First-principles data

We ran MS-B86bl on TaTiIr10 in Pmmm, no. 47 ((001) biaxial strain, ε = +2%) and found that its electronic DOS in a window of about ±0.4 eV centered on the Fermi energy is 0.774 states/eV per atom.
We ran AM05 on Ba3Sr3Zn2CdGa3 in Imm2, no. 44 (cell parameters taken from Ba3Sr3Zn2CdSn3) and found that its electronic DOS in a window of about ±0.4 eV centered on the Fermi energy is 0.747 states/eV per atom.
When ZrTi3B2 in P-1, no. 2 is calculated with HSE06 hybrid DFT, the electronic DOS in a window of about ±0.4 eV centered on the Fermi energy is 0.441 states/eV per atom.
When Ag4CuAuBi2Te8 in I-4m2, no. 119 (cell parameters taken from Ag4CuAuV2Te8) is calculated with r2SCAN meta-GGA, the electronic DOS in a window of about ±0.4 eV centered on the Fermi energy is 0.636 states/eV per atom.
We ran r2SCAN meta-GGA on Ca3Au2Zn2Sb4 in P-3m1, no. 164 ((0001) biaxial strain, ε∥ = +2.4%, ε⊥ = 0) and found that its electronic DOS in a window of about ±0.4 eV centered on the Fermi energy is 0.086 states/eV per atom, its strain energy Es is 14.47 meV/atom and its half-trace of the in-plane stress tensor (compression negative) is 3.569 GPa.
We ran DFT (PBEsol) on BaSb4O6 in P4/mmm, no. 123 (cell parameters taken from BaV4O6) and found that its electronic DOS in a window of about ±0.4 eV centered on the Fermi energy is 0.184 states/eV per atom, its Hill shear modulus is 111.4 GPa, its E_VRH is 310.1 GPa, its elastic stiffness c11 is 770.9 GPa, its elastic stiffness c12 is 357.3 GPa and its elastic stiffness c13 is 355.6 GPa.
When Ca2LaAg2In7 in R-3m, no. 166 is calculated with TPSS, the electronic DOS in a window of about ±0.4 eV centered on the Fermi energy is 0.442 states/eV per atom.
We ran SOGGA on Ti2Mo2SSe7 in P3m1, no. 156 and found that its electronic DOS in a window of about ±0.4 eV centered on the Fermi energy is 0.299 states/eV per atom.
When Sn6Ge5Si in P3m1 is calculated with DFT-LDA, the electronic DOS in a window of about ±0.4 eV centered on the Fermi energy is 0.177 states/eV per atom.
We ran DFT (PBEsol) on NbMo2SiC4 in P3m1 (P3m1 order with 10% unlike pairs) and found that its electronic DOS in a window of about ±0.4 eV centered on the Fermi energy is 0.523 states/eV per atom and its energy relative to the P3m1 ordering with 20% unlike pairs is 11.58 meV/atom.
We ran r2SCAN meta-GGA on Ca2V2Ni11Pd in I4/mmm, no. 139 (2 GPa) and found that its electronic DOS in a window of about ±0.4 eV centered on the Fermi energy is 0.824 states/eV per atom.
When TaNb5P6 in Amm2, no. 38 ((100) biaxial strain, ε = -3%) is calculated with DFT-LDA, the electronic DOS in a window of about ±0.4 eV centered on the Fermi energy is 0.282 states/eV per atom, the strain energy Es is 27.45 meV/atom and the half-trace of the in-plane stress tensor (compression negative) is -9.858 GPa.
When Co3PtPd in R3m, no. 160 (FM) is calculated with r²SCAN-L, the electronic DOS in a window of about ±0.4 eV centered on the Fermi energy is 1.017 states/eV per atom, the spin polarisation in the vicinity of the Fermi level is -68.48 % and the maximum local spin moment is 1.936 μB.
We ran HSEsol on Nb5Ge3 in I4/mcm (at 5 GPa) and found that its electronic DOS in a window of about ±0.4 eV centered on the Fermi energy is 0.332 states/eV per atom.
We ran DFT-LDA on Hf4NbS8Te2 in P3m1, no. 156 (under uniaxial strain of +1% in the [11-20] direction) and found that its electronic DOS in a window of about ±0.4 eV centered on the Fermi energy is 0.300 states/eV per atom.
When Pd8Ge2Bi in C2/m, no. 12 is calculated with HSE06 hybrid DFT, the electronic DOS in a window of about ±0.4 eV centered on the Fermi energy is 0.312 states/eV per atom.
When Nb2Mo2S5Se3 in P3m1, no. 156 (3 GPa) is calculated with r²SCAN+D3(BJ), the electronic DOS in a window of about ±0.4 eV centered on the Fermi energy is 0.475 states/eV per atom.
We ran MN15-L on NbNi2Al8 in Immm, no. 71 (remark: doubtful: the average over energy may be far from the value at the Fermi level itself, and can even change the other way) and found that its electronic DOS in a window of about ±0.4 eV centered on the Fermi energy is 0.297 states/eV per atom.
We ran r²SCAN+rVV10 on W3VS8 in P-6m2 (on the lattice of W3VSe8) and found that its electronic DOS in a window of about ±0.4 eV centered on the Fermi energy is 0.111 states/eV per atom, its spin polarisation in the vicinity of the Fermi level is 3.58 % and its maximum local spin moment is 1.144 μB.
We ran r²SCAN+rVV10 on Ta4Co7Ag in R-3m, no. 166 and found that its electronic DOS in a window of about ±0.4 eV centered on the Fermi energy is 1.060 states/eV per atom, its spin polarisation in the vicinity of the Fermi level is -1.94 % and its maximum local spin moment is 1.635 μB.
When Hf8Ru3Ni in P4/mmm, no. 123 is calculated with DFT (PBEsol), the electronic DOS in a window of about ±0.4 eV centered on the Fermi energy is 0.951 states/eV per atom, the Hill shear modulus is 72.78 GPa, the E_VRH is 189.2 GPa, the elastic stiffness c11 is 286.4 GPa, the elastic stiffness c12 is 97.66 GPa and the elastic stiffness c13 is 109.8 GPa.
We ran HSE06 hybrid DFT on Hf4CO in I41md, no. 109 and found that its electronic DOS in a window of about ±0.4 eV centered on the Fermi energy is 0.311 states/eV per atom and its ΔE (vs. Cmmm phase) is -4.51 meV/atom.
We ran DFT (PBEsol) on PbNb6S16 in Amm2 and found that its electronic DOS in a window of about ±0.4 eV centered on the Fermi energy is 0.354 states/eV per atom.
When BaCaLi2Bi4 in Imma, no. 74 is calculated with r2SCAN meta-GGA (remark: doubtful), the electronic DOS in a window of about ±0.4 eV centered on the Fermi energy is 0.602 states/eV per atom.
We ran vdW-DF-cx on Hf3PtS4Te4 in P2/m and found that its electronic DOS in a window of about ±0.4 eV centered on the Fermi energy is 0.293 states/eV per atom.
We ran WC on Co3Ga2Al in P4/mmm, no. 123 and found that its electronic DOS in a window of about ±0.4 eV centered on the Fermi energy is 0.590 states/eV per atom.
We ran DFT (PBEsol) on Zr2Ni12Si7 in P-3 (-3.6% biaxial strain in the (11-20) plane, other dimensions held) and found that its electronic DOS in a window of about ±0.4 eV centered on the Fermi energy is 0.477 states/eV per atom, its strain energy Es is 47.50 meV/atom and its half-trace of the in-plane stress tensor (compression negative) is -19.03 GPa.
When WMo2CrC4 in Imm2 (Imm2 order with 67% unlike pairs) is calculated with optB88-vdW, the electronic DOS in a window of about ±0.4 eV centered on the Fermi energy is 0.269 states/eV per atom.
When V3Te2Se2 in C2/m, no. 12 (non-spin-polarized) is calculated with r2SCAN meta-GGA, the electronic DOS in a window of about ±0.4 eV centered on the Fermi energy is 0.806 states/eV per atom and the energy relative to the ferromagnetically initialized configuration is 516.4 meV per V atom.
When TiNbC in P3m1 (P3m1 order with 50% unlike pairs) is calculated with HISS, the electronic DOS in a window of about ±0.4 eV centered on the Fermi energy is 0.608 states/eV per atom.
Measurements on Fe3Se4 (monoclinic, pseudo NiAs type, C2/m) find an ordered moment of 2.89 μB (powder, for Fe, 4.2 K, Fe(1) site, 2(c), neutron diffraction). We ran DFT (PBEsol) on Fe3Se4 in P63/m, no. 176 and found that its electronic DOS in a window of about ±0.4 eV centered on the Fermi energy is 0.947 states/eV per atom, its spin polarisation in the vicinity of the Fermi level is -34.57 % and its maximum local spin moment is 1.623 μB.
When HfTi2N3 in P21/m is calculated with DFT-LDA, the electronic DOS in a window of about ±0.4 eV centered on the Fermi energy is 0.368 states/eV per atom.